According to r2SCAN molecular dynamics, the recoil ejection of Ti from the surface of bare TiN(111), ending in Ti (outermost Ti atom with 3 Ti-N bonds to the surface, recoil along the outward surface normal, 0.93 nm² cell, 0 K) (remark: not checked against measurements; r2SCAN probably overstates the slab's magnetism; the free atom's calculated spin isn't the real one's) has an estimated outward translational energy of the desorbed Ti atom after a recoil of 7.34 eV of 0.31 eV and an estimated outward translational energy of the desorbed Ti atom after a recoil of 9.763 eV of 2.77 eV.